First-principles data

| crystal | system | functional | remark | result |
|---|---|---|---|---|
| α-cristobalite SiO2(101) with 4.9 NH2 per nm² | reaction N-H* + MoCl5 → N-MoCl4* + HCl, 1.63 nm² cell | r2SCAN+rVV10 | not checked against measurements; the slab has a lower form; the surface is metastable, as it has a lower form | ΔE_rxn (separated reactants → separated products) -0.43 eV; reaction energy from the separated reactants to the separated products, with the surface annealed -1.15 eV |
| amorphous Si3N4 with 4.3 NH2 and 4.3 NH per nm² | reaction N-H* + SiH2I2 → N-SiH2I* + HI, 1.16 nm² cell | ωB97M-V//r2SCAN+rVV10 | not checked against measurements; its edge-sharing tetrahedra may be unusually reactive; one patch of a glass that a learned potential made; the slab has a lower form | ΔE_rxn (separated reactants → separated products) -0.40 eV |